First-principles data

gaseous TaH3, name: tantalum trihydride by ωB97X-D3(BJ) -> harmonic frequency 1 of 6 (lowest to highest) 144 cm⁻¹, harmonic frequency 2 of 6 (lowest to highest) 671 cm⁻¹, harmonic frequency 3 of 6 (lowest to highest) 714 cm⁻¹, harmonic frequency 4 of 6 (lowest to highest) 1790 cm⁻¹, harmonic frequency 5 of 6 (lowest to highest) 1806 cm⁻¹, harmonic frequency 6 of 6 (lowest to highest) 1850 cm⁻¹
hexagonal lanthanum(III) oxide (P-3m1), In_i migration, path: the lowest for long-range travel within one plane, charge +1 by r²SCAN (remark: a rival form or path lies close; not checked against measurements) -> minimum eigenvalue of ΔPij = Pij(saddle) − ⟨Pij(ground state)⟩, averaged over orientations, P being the elastic dipole tensor (positive for expansion) -1.4 eV, middle principal value of the elastic dipole difference between the transition state and the orientational average of the ground state, positive for expansion 8.8 eV, highest principal value of the activation elastic dipole tensor (saddle point minus orientation-averaged ground state, positive for expansion) 20.6 eV
hydroxylated (0001) face of wurtzite-phase ZnO with bridging OH at an areal density of 5.6 nm⁻², band of the symmetric Mo-O stretch of O bonded to Mo and Zn (mixed with the skeletal bend at Zn bonded to four O; one mode per cell) at the reacting site after the step O-H* + MoO2Cl2 → O-MoO2Cl* + HCl, A_cell = 1.1 nm² by rev-vdW-DF2 (remark: such values missed their lab check in r2SCAN+rVV10; the slab has an unscreened polarization field; the product may have lower forms) -> ω_harm 819 cm⁻¹
GaAs (F-43m) with Mg on 3.7% of the Ga sites (8.1×10²⁰ cm⁻³), periodic array of neutral dopants, at the undoped r2SCAN lattice, no spin-orbit coupling by r²SCAN (remark: the same calculation in HSE06 missed its lab check) -> optical band gap widening 0.456 eV, hole Drude effective mass 0.439 m_e, unscreened plasma frequency 1.60 eV
gaseous [MoOCl4]2 by PBE0-D3(BJ) -> dipole moment 0.00 D, orbital energy of the HOMO -8.93 eV, calculated ε_LUMO − ε_HOMO 3.31 eV, ZPE 49.2 kJ/mol, absolute entropy at 298 K (standard state) 583 J/(mol K), calculated harmonic wavenumber of the strongest IR absorption band 425 cm⁻¹
clean monoclinic ZrO2(-111) surface, reaction Zr* + NbF5(g) → [1 Nb in Zr's place, with 1 F adsorbed]* + ZrF4(g) at a top Zr atom (originally bonded to 6 O), A = 1.33 nm² per surface cell by HSE06-D3(BJ)//r²SCAN+rVV10 (remark: not checked against measurements) -> ΔE_conv -0.66 eV
one Sn atom on free-standing monolayer 1T-PtSe2 with two Se vacancies, one in each face and as close as they can be, at the transition state for passing through by r²SCAN+rVV10 -> distance from the sheet's mid-plane 1.23 Å, QB(Sn) 0.86 e, atomic moment of tin by Hirshfeld analysis 0.08 μ_B, spin moment of the whole cell (N↑ − N↓) 0 μ_B, nearest-neighbour Sn–Pt distance 2.58 Å, nearest-neighbour Sn–Se distance 2.75 Å
P21/c HfO2 with 3.12% of the cations replaced by Al and 3.12% by V, stress-free, Hf30AlVO64 SQS supercell, one configuration by HSE -> mean static relative permittivity at constant strain 18.3, lowest principal clamped static permittivity ε^S 15.1, middle eigenvalue of the static dielectric tensor at fixed strain 18.9, largest principal static dielectric constant at fixed strain 20.9
fluorosilicate glass (SiOF) with 7% F (modelled as Si36F8O68), one H2O molecule, at one cell's bottleneck, in a ring of 8 Si and 8 O atoms, centred 2.32 Å from the nearest atom of the undisturbed glass, closest contact H to O 1.85 Å by PBE0-D3(BJ) on r²SCAN+rVV10 geometries (remark: not checked against measurements; the glass is a bond-switching model) -> activation energy for permeation, from the gas phase to the top of the easiest path through the glass -0.05 eV, diffusion activation energy ED (maximum along the most favourable pathway through the glass, measured from the most stable site) 0.39 eV
amorphous InGaZnO_x (In/Ga/Zn molar ratio 2/1/1), O atom (neighbours Zn at 1.95 Å (which has 4 O), In at 2.27 Å (4 O), In at 2.30 Å (6 O), In at 2.35 Å (6 O); 3.31 Å from the defect) at an O vacancy (charge +1; the missing O was bonded to 2 In and 1 Ga; nearest metals In at 2.0 Å, In at 2.1 Å, Ga at 2.8 Å, Zn at 3.7 Å and Ga at 3.8 Å) by r²SCAN (remark: a learned potential made the glass; this form is never the stable one in HSE06) -> s-like net spin within the atom's PAW radius 0.005 electrons, l = 1 projected spin population in the atom's PAW augmentation sphere 0.052 electrons
4H-carborundum, nearest-neighbor Cl_C–C_Si pair, polytype 4H, defect charge +1, positions: C (4-fold Si coordination, 1.88-1.90 Å) and Si (4-fold C coordination, 1.88-1.89 Å) by r²SCAN (remark: such values missed their lab check; the frozen core may make Si's shifts 10 to 20% too large) -> initial-state Si 2p core-level binding energy shift relative to the pristine crystal, averaged over 2 atoms at 3.0 Å from the defect center (lower value of 2 inequivalent site types at that distance) 1.23 eV, initial-state ΔEB(Si 2p) w.r.t. perfect crystal (one atom at r = 3.0 Å from defect center, higher-valued of 2 site types at this r) 1.30 eV, initial-state Si 2p core-level binding-energy shift relative to the perfect crystal, averaged over 3 atoms 3.5 Å from the defect center 0.02 eV
clean TiN(100) surface, reaction RuO4 → RuO3* + O* at a full inhibitor layer of butanal (bound by butanal → C4H7O* + ½ H2; 5.6 per nm²), slab cell with a surface area of 1.78 nm² by optB88-vdW//r²SCAN+rVV10 (remark: not checked against measurements; other bonds change too; the inhibitors move aside, over an unknown barrier) -> ΔEr for forming the adsorbed products from the non-interacting reactants -6.43 eV
gaseous W(NtBu), name: (tert-butylimido)tungsten by CCSD(T)//ωB97X-D3(BJ) (remark: not checked against measurements; spin-contaminated) -> vertical detachment energy of the anion 0.79 eV
vacant O site at the 180° domain wall lying in the (010) plane of the polar o-phase (Pca2₁) of Hf0.5Zr0.5O2, with the tetragonal pattern reversed and the polar layers in register, which is locally Pbca, cations ordered in planes that alternate along c, charge 0, defect at (0.25, 0.75, 0.25) of the non-polar parent's cell, 3-fold O site, one defect per 53 Å² of wall by LDA on r²SCAN+rVV10 geometries (remark: not checked against measurements) -> binding energy of the defect to the domain wall, positive for attraction 0.019 eV, absolute value of the defect energy difference between the two domains 0.000 eV
4H-SiC slab with SiO2-covered polar surfaces, Si atom (bonded to 1 O at 1.64 Å and 3 C at 1.88 to 1.89 Å; 2.2 Å from the defect's centre; 0.3 Å into the 4H-SiC from the interface at the C face (000-1) of 4H-SiC) at interstitial C (charge 0; 2.4 Å into the 4H-SiC from the interface at the C face (000-1) of 4H-SiC) in a stack by HSE06 ΔSCF (remark: atoms' shifts narrowly missed their lab check; one small model of the interface; the frozen core made Si's shifts 12% too large in test molecules) -> change in the same atom's Si 2p binding energy on introducing the defect 0.76 eV
yttrium–tellurium neutral-atom pair in isolation, CM-frame energies, classical scattering off the repulsive wall of the lowest electronic state found by scalar-relativistic MP2 (remark: not checked against measurements; less sure, as one determinant describes the pair poorly) -> momentum-transfer cross section at 100 eV 5.68 Å², momentum-transfer cross section at 300 eV 3.48 Å², momentum-transfer cross section at 1000 eV 1.89 Å², momentum-transfer cross section at 3000 eV 1.00 Å²
a shorted capacitor of polar (Pca21) Hf0.5Zr0.5O2 (001) between Mo(110) electrodes, 8 cation planes thick, ordered alloy, bcc Mo strained to fit the film, abrupt single-domain model, polarization counted from cubic fluorite, with 1 O added for each outermost cation at its top interface, polarized away from the top interface by r²SCAN+rVV10 (remark: not checked against measurements) -> n-type Schottky barrier shift at the top interface with respect to the stoichiometric case 0.32 eV
decomposition of adsorbed HCN to adsorbed CN and adsorbed H on the nitrogen-terminated (10-11) face of ε-TaN by RPBE//rev-vdW-DF2 -> activation barrier relative to the adsorbed reactant 1.05 eV, Ea,app (from the gas-phase reactant) -1.39 eV
bare Mo(110), ordered monolayer of the carboxylic acid C5H10O2 (R-COOH → RCOO* + ½ H2, R = butyl) by BEEF-vdW on rev-vdW-DF2 geometries (remark: not checked against measurements; a small difference, which magnifies errors; at one density or more, a carboxylate has bent over, and binds through its carbon too) -> energy change per molecule added on taking the packing density from 3.58 to 4.09 per nm² (negative if energy is released) -1.3 eV, energy change per molecule added on taking the packing density from 4.09 to 4.77 per nm² (negative if energy is released) -1.6 eV
wurtzite AlN (P63mc), Ti on Al's site, charge +1 by GGA-PBEsol -> on-site force constant of Ti along the softest direction 24.5 eV/Å², on-site force constant of Ti along the intermediate principal axis 30.3 eV/Å², Ti self-force constant along the stiffest principal axis 30.3 eV/Å²
OH-terminated amorphous Al2O3 (7.2 OH nm⁻²), surface O atom (bonded to H and 2 Al, and to Hf of the adsorbate; donating an H bond to O; 1.3 Å below the adsorbate-free surface's top heavy atom) beside intact adsorbed HfI4, θ = 0.90 nm⁻² by HSE06 ΔSCF on r²SCAN+rVV10 geometries (remark: its lab check passed, but had no case like this; one small patch, and a learned potential made the glass; the surface is metastable, as it has a lower form; a bond of the surface opens) -> EB(O 1s) (adsorbate-free surface E_vac = 0, calibrated to one experimental line) 537.17 eV, O 1s CLS relative to the substrate component 1.17 eV
tungsten silicide (I4/mmm), randomly distributed substitutional W on Si sites, 18% of Si sites, equivalent to 12.2 per 100 total lattice sites by GGA-PBEsol (remark: a cell changed shape, which a film might not allow) -> density of states at the Fermi level 0.34 states/(eV atom)
MgO (Fm-3m), P on O's site, charge 0, spin 1/2, about D3d symmetry, nucleus: Mg with 5 O at 1.95 to 2.18 Å and 1 P at 2.31 Å, 2.31 Å from the atom with the most spin, mean of 6 alike by HSE (remark: the isotropic part lacks core polarization) -> ²⁵Mg A-tensor eigenvalue closest to zero -3.12 MHz, intermediate-magnitude principal value of the ²⁵Mg hyperfine tensor -3.14 MHz, largest-magnitude principal value of the ²⁵Mg hyperfine tensor -6.02 MHz
hydroxylated m-HfO2(-111) with terminal and bridging OH coverages of 2.3 and 2.3 nm⁻², C atom (bonded to 2 H, O and C) of intact adsorbed EtOH, θ = 0.76 nm⁻² by r²SCAN on r²SCAN+rVV10 geometries -> ground-state QTAIM charge of C 0.48 e, Bader charge on C in the core-hole state, including the charge of the hole -0.60 e, Bader electrons gained by the adsorbate upon core-hole creation (overestimates the charge transfer) 0.13
bare Ru(0001) slab, reaction CoCp(CO)2 → C7H4CoO2* + H* (by C-H scission; CoCp(CO)2 = dicarbonyl(cyclopentadienyl)cobalt) at a full inhibitor layer of butanethiol (bound by BuSH → C4H9S* + ½ H2; 5.7 per nm²), supercell area 1.57 nm², p_gas = 10 Pa by transition-state theory on rev-vdW-DF2//r²SCAN+rVV10 (remark: not checked against measurements; a higher saddle may lie on the way; an unconfirmed saddle; assumes that the H is carried off; the inhibitors move aside, over an unknown barrier; with estimated vibrations) -> log10 of the net turnover frequency in s⁻¹ at 150 °C, neglecting competing reactions -35.5, log10 of the net turnover frequency in s⁻¹ at 250 °C, neglecting competing reactions -29.1, log10 of the net turnover frequency in s⁻¹ at 350 °C, neglecting competing reactions -24.6
Co substituting for Al at the coincidence interface of RuAl(110) with Ti-terminated TiN(111), minimum-energy site, areal solute density 1/1.64 nm⁻², commensurate 13:21 surface cells, θ = 11.3°, ε(TiN) = 1.7%, -1.2% by r²SCAN (remark: an idealized interface, with no sites tried inside the TiN) -> nearest Ti neighbour distance from the Co solute 2.47 Å, nearest Ru neighbour distance from the Co solute 2.50 Å, nearest Al neighbour distance from the Co solute 2.89 Å, net Bader charge of the Co solute -0.01 e, Hirshfeld-projected local moment on the Co impurity atom 1.94 μ_B, site volume of the Co solute from Voronoi tessellation 13.8 Å3
wurtzite GaN with Mg on 6.25% of the cation sites and compensating vacancies on 2.08% of the N sites, stress-free, Ga45Mg3N47 SQS supercell, one configuration by r²SCAN+rVV10 -> cell volume divided by the number of cation sites 22.95 Å3, c/a ratio 1.623, average internal parameter u 0.3769
amorphous Ga-Zn mixed oxide with a molar Ga-to-Zn ratio of 1:1, Ga atom (bonded to 4 O; 3.66 Å from the defect) at an O vacancy holding one H (charge +1; as H on metal; the missing O was bonded to 1 Ga and 3 Zn; nearest metals Zn at 1.7 Å, Zn at 1.8 Å, Zn at 2.6 Å, Ga at 3.2 Å and Ga at 3.2 Å) by HSE06 on r²SCAN geometries (remark: such values missed their lab check; a learned potential made the glass; includes a lasting rearrangement of the glass) -> ⁷¹Ga quadrupole coupling constant (C_Q) 15.7 MHz
InN (P63mc), I2 stacking fault on (0001), with 10×10²⁰ free holes per cm³ by LDA on r²SCAN geometries (remark: not checked against measurements) -> fault energy per unit area 66.8 mJ/m²
an isolated pair of neutral Mn and Pt atoms, lowest electronic state found, relative to the separate atoms by scalar-relativistic LDA (remark: not checked against measurements) -> interaction energy at a separation of 0.3 Å 10675.7 eV, interaction energy at a separation of 0.35 Å 7078.9 eV, interaction energy at a separation of 0.4 Å 4798.9 eV, interaction energy at a separation of 0.45 Å 3358.3 eV, interaction energy at a separation of 0.5 Å 2416.8 eV, interaction energy at a separation of 0.6 Å 1310.4 eV
methylated amorphous SiO2 (a model of SiOCH), with 2.8 Si-CH3 and 1.4 OH per nm², (2,4-dimethylpentadienyl)(ethylcyclopentadienyl)ruthenium adsorbed on a full inhibitor layer of butylphosphonic acid (bound by BuPO3H2 + OH* → PC4H10O3* + H2O; 0.7 per nm²), 1.45 nm² cell by rev-vdW-DF2//r²SCAN+rVV10 (remark: not checked against measurements; one patch of a glass that a learned potential made; the slab may have a lower form) -> adsorption energy of the intact molecule, negative when bound -0.77 eV
the gas-phase reaction SiMe3(OSiH3) → SiMe3 + OSiH3 by r²SCAN-D4//PBE0-D3(BJ) (remark: not checked against measurements) -> bond dissociation enthalpy (BDE) at 298 K 537.1 kJ/mol